Computed values

| formula | space group | case | theory | remark | barrier to splitting adsorbed H2S in r2SCAN [eV] | transition-state energy for splitting H2S in r2SCAN [eV] |
|---|---|---|---|---|---|---|
| YNi9Zn2 | P4/mbm | (001) surface | r²SCAN | on the Ni side of (001), nearest to Ni | 0.17 | -0.752 |